HSE06 predicts that monoclinic Cd2 Lu1 Nb1 O6 [P21/c, no. 14] has a formation energy of -2.3 eV per atom.
r2SCAN+U predicts that Mn2VO5 [P-1] has a density of 4.69 g/cm³.